Calculations on ordered DyOI0.5Br0.5 in P4mm, no. 99 with rev-vdW-DF2 (remark: 4f levels left out) yield a calculated energy band gap of 3.37 eV.
With HSE, we obtain for IrLiSnTh in F-43m, no. 216 a calculated energy band gap of 1.42 eV.
Calculations on ClGaO in Cmcm, no. 63 with HSE yield a calculated energy band gap of 5.41 eV.
Calculations on CoMn3Ni2Sb3 in P3m1, no. 156 with r²SCAN yield a calculated energy band gap of 0.00 eV.